Simulation summary

According to harmonic transition-state theory on r2SCAN+rVV10//rev-vdW-DF2, the reaction Al(N(CH3)2)3* → Al(N(CH3)2)2* + N(CH3)2* on Al-terminated RuAl(100) precovered with 1.9 acac per nm² (1.61 nm² cell, acac: acetylacetonate) (remark: the same calculation in rev-vdW-DF2 missed its lab check on clean surfaces' barriers; the barrier may be far too high, as the path may not begin at the reactant's lowest pose; the layer rearranges into a higher form than its reference, and a lower one may exist; may be too fast, as any rise to the separated fragments isn't counted) has a lg(k_fwd/s⁻¹) at 200 °C of 1.9, a lg(k_fwd/s⁻¹) at 300 °C of 4.1, a lg(k_fwd/s⁻¹) at 400 °C of 5.6 and a decadic logarithm of the reactive sticking coefficient at 300 °C in the absence of blocking by the layer of 0.0. At the harmonic transition-state theory on RPBE//rev-vdW-DF2 level, the reaction AlH3(N(CH3)3)* → AlH2(N(CH3)3)* + H* on Rh(111) precovered with 1.3 hfac per nm² (1.57 nm² cell, hfac: hexafluoroacetylacetonate) (remark: it may split as it lands; may be too fast, as any rise to the separated fragments isn't counted) shows a lg(k_fwd/s⁻¹) at 200 °C of 12.5, a lg(k_fwd/s⁻¹) at 300 °C of 12.7 and a lg(k_fwd/s⁻¹) at 400 °C of 12.7. According to harmonic transition-state theory on optB88-vdW//rev-vdW-DF2, the surface step Cu(dmap)2* → Cu(CH₃N(CH₃)CH₂CH(CH₂)O)(dmap)* + H* on the Al-terminated θ-CuAl₂(001) surface with a precoverage of 2.7 C₂H₅ per nm² (1.83 nm² cell, dmap: 1-dimethylamino-2-propoxide) (remark: the same calculation in rev-vdW-DF2 missed its lab check on clean surfaces' barriers; the surface itself rearranges; an adsorbed state may be short-lived; may be too fast, as any rise to the separated fragments isn't counted) has a lg(k_fwd/s⁻¹) at 200 °C of -2.0, a lg(k_fwd/s⁻¹) at 300 °C of 0.7 and a lg(k_fwd/s⁻¹) at 400 °C of 2.5. According to harmonic transition-state theory on r2SCAN+rVV10//rev-vdW-DF2, *Al(CH₃)₂Cl decomposition to *Al(CH₃)Cl + *CH₃ over the Al-terminated (110) facet of Al₃Ti already covered by 15.0 F adatoms per nm² (A = 1.4 nm²) (remark: the same calculation in rev-vdW-DF2 missed its lab check on clean surfaces' barriers; the surface itself rearranges; the layer rearranges into a higher form than its reference, and a lower one may exist; the layer has a lower arrangement that the search missed; the barrier may be too high, as the path starts above the reactants' lowest state; may include a further rebuilding of the surface; may be too fast, as any rise to the separated fragments isn't counted) has a lg(k_fwd/s⁻¹) at 200 °C of -2.8, a lg(k_fwd/s⁻¹) at 300 °C of -0.2 and a lg(k_fwd/s⁻¹) at 400 °C of 1.7. According to harmonic transition-state theory on RPBE//rev-vdW-DF2, H₂(ad) → 2 H(ad) on the hfac-precovered Ru(0001) surface, 1.9 hfac per nm² (1.59 nm² cell, hfac: hexafluoroacetylacetonate) has a lg(k_fwd/s⁻¹) at 200 °C of 13.0, a lg(k_fwd/s⁻¹) at 300 °C of 13.1, a lg(k_fwd/s⁻¹) at 400 °C of 13.1, a log10 of the backward rate constant in site⁻¹ s⁻¹ at 300 °C and unit coverages of 4.8 and a decadic logarithm of the reactive sticking coefficient at 300 °C in the absence of blocking by the layer of -0.3. According to harmonic transition-state theory on rev-vdW-DF2, the reaction Al(CH3)* → Al* + CH3* on Al/Rh-terminated RhAl(110) precovered with 4.0 Cl per nm² (A = 1.01 nm²) (remark: this method missed its lab check on clean surfaces' barriers; the barrier may be too high, as the path starts above the reactants' lowest state) has a lg(k_fwd/s⁻¹) at 200 °C of -6.6, a lg(k_fwd/s⁻¹) at 300 °C of -3.3 and a lg(k_fwd/s⁻¹) at 400 °C of -1.0. At the harmonic transition-state theory on optB88-vdW//rev-vdW-DF2 level, the reaction MoO2(acac)2* → MoO(acac)2* + O* on Mo(110) precovered with 14.3 Zn per nm² (1.75 nm² cell, acac: acetylacetonate) (remark: the same calculation in rev-vdW-DF2 missed its lab check on clean surfaces' barriers; may be too fast, as any rise to the separated fragments isn't counted) shows a lg(k_fwd/s⁻¹) at 200 °C of -1.4, a lg(k_fwd/s⁻¹) at 300 °C of 0.9, a lg(k_fwd/s⁻¹) at 400 °C of 2.6 and a common logarithm of the reaction probability per molecule striking the surface from the gas at 300 °C of -1.3. At the harmonic transition-state theory on RPBE//rev-vdW-DF2 level, the reaction CoCp(CO)2* → Co(CO)2* + (Cp)* on Co/Si-terminated CoSi(100) precovered with 14.1 Si per nm² (A = 1.56 nm²) (remark: the surface itself rearranges; the barrier may be too high, as the path starts above the reactants' lowest state; DFT didn't follow the whole path; may be too fast, as any rise to the separated fragments isn't counted; the reactant is unbound in this method, so this means little) shows a lg(k_fwd/s⁻¹) at 200 °C of 12.3, a lg(k_fwd/s⁻¹) at 300 °C of 12.5 and a lg(k_fwd/s⁻¹) at 400 °C of 12.7. At the harmonic transition-state theory on optB88-vdW//rev-vdW-DF2 level, splitting of chemisorbed CH₃CH(CH₃)NCHCH into adsorbed CH₃C(CH₃)NCHCH and a hydrogen adatom on Al-terminated NiAl(100) (remark: the same calculation in rev-vdW-DF2 missed its lab check on barriers) shows a lg(k_fwd/s⁻¹) at 200 °C of 4.8, a lg(k_fwd/s⁻¹) at 300 °C of 6.1, a lg(k_fwd/s⁻¹) at 400 °C of 7.0 and a log10 of the backward rate constant in site⁻¹ s⁻¹ at 300 °C and unit coverages of 6.7. According to harmonic transition-state theory on optB88-vdW//rev-vdW-DF2, the reaction Ni(Me-amd)2* → Ni(CH3NC(CH3)NCH2)(Me-amd)* + H* on Ni/Si-terminated NiSi(111) precovered with 2.6 H per nm² (1.54 nm² cell, Me-amd: N,N'-dimethylacetamidinate) (remark: the same calculation in rev-vdW-DF2 missed its lab check on clean surfaces' barriers; may be too fast, as any rise to the separated fragments isn't counted) has a lg(k_fwd/s⁻¹) at 200 °C of 2.1, a lg(k_fwd/s⁻¹) at 300 °C of 4.0, a lg(k_fwd/s⁻¹) at 400 °C of 5.3 and a decadic logarithm of the reactive sticking coefficient at 300 °C in the absence of blocking by the layer of 0.0. At the harmonic transition-state theory on rev-vdW-DF2 level, the reaction SiF3CH3* → CH3* + SiF3* on Si-terminated Mo5Si3(110) (remark: this method missed its lab check on barriers) shows a lg(k_fwd/s⁻¹) at 200 °C of -7.7, a lg(k_fwd/s⁻¹) at 300 °C of -4.4, a lg(k_fwd/s⁻¹) at 400 °C of -2.2, a log10 of the backward rate constant in site⁻¹ s⁻¹ at 300 °C and unit coverages of -6.8 and a common logarithm of the reaction probability per molecule striking the surface from the gas at 300 °C of -17.5. At the harmonic transition-state theory on rev-vdW-DF2 level, the splitting of the cyclic adsorbate CH₂CHCHCHCHCH into adsorbed C₆H₆ and one hydrogen adatom on the (100) face of iridium (remark: this method missed its lab check on barriers) shows a lg(k_fwd/s⁻¹) at 200 °C of 7.9, a lg(k_fwd/s⁻¹) at 300 °C of 8.9, a lg(k_fwd/s⁻¹) at 400 °C of 9.5 and a log10 of the backward rate constant in site⁻¹ s⁻¹ at 300 °C and unit coverages of 1.5. At the harmonic transition-state theory on RPBE//rev-vdW-DF2 level, Si₃H₈(ads) → SiH₃SiH₂SiH₂(ads) + H(ads) over Si-precovered (14.4 per nm²) Ru/Si-terminated RuSi(110) of the CsCl type (A = 0.97 nm²) (remark: the reactant is unbound in this method, so this means little) shows a lg(k_fwd/s⁻¹) at 200 °C of 4.5, a lg(k_fwd/s⁻¹) at 300 °C of 5.9 and a lg(k_fwd/s⁻¹) at 400 °C of 6.8. At the harmonic transition-state theory on optB88-vdW//rev-vdW-DF2 level, SiFN(CH₃)₂* → N(CH₃)₂* + SiF* on the Si/Ti-terminated C54-TiSi₂(131) surface, indexed with a < b < c (remark: the same calculation in rev-vdW-DF2 missed its lab check on barriers) shows a lg(k_fwd/s⁻¹) at 200 °C of 9.5, a lg(k_fwd/s⁻¹) at 300 °C of 10.2, a lg(k_fwd/s⁻¹) at 400 °C of 10.7 and a log10 of the backward rate constant in site⁻¹ s⁻¹ at 300 °C and unit coverages of 10.9. At the harmonic transition-state theory on RPBE//rev-vdW-DF2 level, the reaction HfHCp(NH)* → HfH(Cp)* + NH* on Hf/N-terminated HfN(100) shows a lg(k_fwd/s⁻¹) at 200 °C of -9.4, a lg(k_fwd/s⁻¹) at 300 °C of -5.5, a lg(k_fwd/s⁻¹) at 400 °C of -2.8 and a log10 of the backward rate constant in site⁻¹ s⁻¹ at 300 °C and unit coverages of 9.5. According to harmonic transition-state theory on optB88-vdW//rev-vdW-DF2, CH₃C(CH₃)NCCHN(ads) → CH₃C(CH₂)NCCHN(ads) + H(ads) on CoSi₂(110) with mixed Co/Si termination (remark: the same calculation in rev-vdW-DF2 missed its lab check on barriers) has a lg(k_fwd/s⁻¹) at 200 °C of 2.2, a lg(k_fwd/s⁻¹) at 300 °C of 3.9, a lg(k_fwd/s⁻¹) at 400 °C of 5.1 and a log10 of the backward rate constant in site⁻¹ s⁻¹ at 300 °C and unit coverages of 7.6. According to harmonic transition-state theory on optB88-vdW//rev-vdW-DF2, the reaction MeCpH* → (MeCp)* + H* on Al-terminated D023-ZrAl3(110) (MeCpH: 1-methylcyclopentadiene) (remark: the same calculation in rev-vdW-DF2 missed its lab check on barriers) has a lg(k_fwd/s⁻¹) at 200 °C of 5.3, a lg(k_fwd/s⁻¹) at 300 °C of 6.8, a lg(k_fwd/s⁻¹) at 400 °C of 7.9, a log10 of the backward rate constant in site⁻¹ s⁻¹ at 300 °C and unit coverages of 2.1 and a common logarithm of the reaction probability per molecule striking the surface from the gas at 300 °C of -1.0. At the harmonic transition-state theory on rev-vdW-DF2 level, SiH₃N(CH₃)₂* → SiH₂N(CH₃)₂* + H* on W-precovered, Si-terminated tetragonal WSi₂(112) (18.5 W/nm²) (A = 1.24 nm²) (remark: this method missed its lab check on clean surfaces' barriers; a pose with a barely broken bond is lower; an adsorbed state may be short-lived; it may split as it lands; the saddle has no imaginary mode on a rigid slab; the layer is metastable; may be too fast, as any rise to the separated fragments isn't counted) shows a lg(k_fwd/s⁻¹) at 200 °C of 11.5, a lg(k_fwd/s⁻¹) at 300 °C of 11.8 and a lg(k_fwd/s⁻¹) at 400 °C of 12.0. At the harmonic transition-state theory on RPBE//rev-vdW-DF2 level, the reaction Pt(CH3)3(Cp)* → Pt(CH3)2(Cp)* + CH3* on Si-terminated PtSi(011) (axes b < a < c) precovered with 5.7 Cl per nm² (A = 1.58 nm²) (remark: the surface itself rearranges; may be too fast, as any rise to the separated fragments isn't counted; the reactant is unbound in this method, so this means little) shows a lg(k_fwd/s⁻¹) at 200 °C of -6.1, a lg(k_fwd/s⁻¹) at 300 °C of -3.1 and a lg(k_fwd/s⁻¹) at 400 °C of -0.9. According to harmonic transition-state theory on rev-vdW-DF2, hydrogen loss from adsorbed Si₃H₈ (Si₃H₈* → SiH₃SiHSiH₃* + H*) on the Mo/Si-terminated (110) slab of tetragonal MoSi₂ (remark: this method missed its lab check on barriers; an adsorbate has partly split; it probably has a faster way to split) has a lg(k_fwd/s⁻¹) at 200 °C of 10.3, a lg(k_fwd/s⁻¹) at 300 °C of 10.8, a lg(k_fwd/s⁻¹) at 400 °C of 11.1 and a log10 of the backward rate constant in site⁻¹ s⁻¹ at 300 °C and unit coverages of 8.9. At the harmonic transition-state theory on optB88-vdW//rev-vdW-DF2 level, the elementary step cyclo[C(CHO)CHCHCHCH]* → cyclo[C(CO)CHCHCHCH]* + H* on the Pt(111) surface (remark: the same calculation in rev-vdW-DF2 missed its lab check on barriers) shows a lg(k_fwd/s⁻¹) at 200 °C of 8.6, a lg(k_fwd/s⁻¹) at 300 °C of 9.5, a lg(k_fwd/s⁻¹) at 400 °C of 10.2 and a log10 of the backward rate constant in site⁻¹ s⁻¹ at 300 °C and unit coverages of 4.1.